DFT results

| Compound | System | Functional | Remark | Result |
|---|---|---|---|---|
| bare, unpassivated (0001) surface of the α polymorph of Al2O3 | Cl atom (bonded to Si, and to Al of the surface) of intact adsorbed SiHCl3, surface coverage 0.73 nm⁻² | r2SCAN on r2SCAN+rVV10 geometries | at best metastable, as a reacted form is lower; a bond of the surface opens | ground-state Bader charge of Cl -0.77 e; Bader charge of Cl with the core hole (hole charge included) -0.02 e; change in adsorbate Bader electron population from the ground state to the core-hole state (overestimates electron transfer) 0.15 |
| Mg(NH2) + Cl⁻ channel of DEA to gaseous MgCl(NH2) | - | r2SCAN-D4//ωB97X-D3(BJ) | not checked against measurements | thermochemical threshold at 0 K 1.22 eV |